Simulation summary

[PBE0-D3(BJ)] gaseous PdCl2 (remark: spin-orbit coupling is treated only roughly): magnitude of the dipole moment = 0.00 D, HOMO eigenvalue = -8.18 eV, theoretical HOMO–LUMO gap = 2.39 eV, ZPE correction to the electronic energy = 5.6 kJ/mol, S°_298 = 290 J/(mol K), wavenumber of the strongest IR-active mode in the harmonic approximation = 420 cm⁻¹
[PBE0-D3(BJ)] gaseous GaH2(NCO): magnitude of the dipole moment = 2.93 D, HOMO eigenvalue = -8.28 eV, theoretical HOMO–LUMO gap = 6.35 eV, ZPE correction to the electronic energy = 70.4 kJ/mol, S°_298 = 311 J/(mol K), wavenumber of the strongest IR-active mode in the harmonic approximation = 2355 cm⁻¹
[ωB97M-V without VV10//ωB97X-D3(BJ)] gaseous ZrOF, name: fluorooxozirconium: magnitude of the dipole moment = 4.57 D
[ωB97M-V without VV10//ωB97X-D3(BJ)] gaseous Ge(OH)(dmap), name: (1-dimethylamino-2-propoxo)(hydroxo)germanium: magnitude of the dipole moment = 4.16 D
[ωB97X-D3(BJ)] gaseous MoH(CH2CHCH2)(NH2)Cp(CO): permanent electric dipole moment (μ) = 2.81 D
[ωB97M-V without VV10//ωB97X-D3(BJ)] gaseous Cu(NMe2), name: (dimethylamido)copper: magnitude of the dipole moment = 2.99 D
[scalar-relativistic r²SCAN] Ar + Ni system (two neutral atoms in free space), lowest electronic state found, positive when Ni carries the partial positive charge: dipole at 0.5 Å internuclear separation = -1.94 D, dipole at 0.6 Å internuclear separation = -2.78 D, dipole at 0.7 Å internuclear separation = -1.85 D, dipole at 0.8 Å internuclear separation = -0.18 D, dipole at 0.9 Å internuclear separation = 1.18 D, dipole at 1 Å internuclear separation = 1.96 D
[ωB97M-V without VV10//ωB97X-D3(BJ)] gaseous SnH2I2, name: dihydridodiiodotin: magnitude of the dipole moment = 1.60 D